Computed values

process PtI(g) + e⁻ → Pt(g) + I⁺(g) + 2e⁻
functional: CCSD(T)//ωB97X-D3(BJ)
remark: not checked against measurements; includes a large, rough spin-orbit shift; a ground state's spin is unsure
thermodynamic threshold energy at 0 K: 12.75 eV

gas-phase dissociative electron attachment e⁻ + GaBr3(NCMe) → GaBr2(NCMe) + Br⁻, NCMe: acetonitrile
functional: PBE0-D3(BJ)//ωB97X-D3(BJ)
remark: not checked against measurements
thermodynamic threshold energy at 0 K: 0.46 eV

electron attachment to an isolated CH2FCH2 molecule with dissociation into neutral CH2F and the CH2⁻ anion, parent molecule: 2-fluoroethyl radical
functional: r²SCAN-D4//ωB97X-D3(BJ)
remark: not checked against measurements
thermodynamic threshold energy at 0 K: 3.54 eV

electron-impact dissociative attachment of TeOCl2 gas forming TeCl2 and O⁻
functional: PBE0-D3(BJ)//ωB97X-D3(BJ)
remark: not checked against measurements
thermodynamic threshold energy at 0 K: 2.25 eV

formation of the CO⁺/IrF⁻ ion pair in electron collisions with free IrF(CO) molecules
functional: PBE0-D3(BJ)//ωB97X-D3(BJ)
remark: not checked against measurements
thermodynamic threshold energy at 0 K: 15.31 eV

the gas-phase dissociative electron attachment e⁻ + Te(SMe)2 → Te(SMe) + SMe⁻
functional: r²SCAN-D4//ωB97X-D3(BJ)
remark: not checked against measurements
thermodynamic threshold energy at 0 K: 0.33 eV

the gas-phase dissociative ionization e⁻ + W(C6H6)(CO)2 → W(C6H6)(CO) + CO⁺ + 2 e⁻
functional: ωB97M-V//ωB97X-D3(BJ)
remark: not checked against measurements
thermodynamic threshold energy at 0 K: 16.48 eV

gas-phase dissociative electron attachment e⁻ + ZnH(OEt) → ZnH⁻ + OEt
functional: PBE0-D3(BJ)//ωB97X-D3(BJ)
remark: not checked against measurements; a structure keeps a stray imaginary mode
thermodynamic threshold energy at 0 K: 2.71 eV